Crystal  Symmetry  System  Functional  Electron conductivity effective mass at n = 10²¹ cm⁻³ and 600 K [m_e]  n-type Fermi surface complexity factor N_v*K* (10²¹ cm⁻³, 600 K)  (S²σ)_max for electron doping along the highest-PF axis (CRTA, τ = 10 fs, T = 600 K) [μW/(cm K²)]  m*_cond (p = 10²¹ cm⁻³, T = 600 K) [m_e]  N_v*K* (p = 10²¹ cm⁻³, T = 600 K)  Peak thermoelectric power factor (PF) for holes along the most favourable axis at 600 K with a constant relaxation time of 10 fs [μW/(cm K²)]
Nb1 Te4 Tl3  I-43m  temperature: 600, doping: 21  r²SCAN  1.18  4.0  52.0  0.84  4.9  57.1
Ba2 Cl6 Mg1  Fm-3m  temperature: 600, doping: 21  r²SCAN  0.63  1.6  16.2  3.12  4.6  65.9
K1 Li3 Se4 Ti1  R3m  temperature: 600, doping: 21  r²SCAN  4.18  1.1  28.2  2.66  1.6  31.8
Al1 H6 Y1  R-3m  temperature: 600, doping: 21  r²SCAN  0.45  6.3  55.8  0.77  9.5  152.3
γ-PdCl2  -  temperature: 600, doping: 21  r²SCAN  1.12  1.5  31.4  2.67  1.3  36.1
Li3 Na1 Se4 Ti1  P-43m  temperature: 600, doping: 21  r²SCAN  3.59  1.3  27.2  2.26  1.8  32.1
Nb1 Se4 Tl3  I-43m  temperature: 600, doping: 21  r²SCAN  2.08  3.7  56.5  0.96  4.3  53.7
Li3 Se4 Ti1 Tl1  P-43m  temperature: 600, doping: 21  r²SCAN  2.20  1.2  23.2  3.20  1.5  29.2
Tl2PtCl6  Fm-3m  temperature: 600, doping: 21  r²SCAN  1.02  1.6  23.5  2.70  2.3  40.6
Cs1 F6 Nb1  R-3  temperature: 600, doping: 21  r²SCAN  84.26  0.0  2.5  35.43  0.2  8.7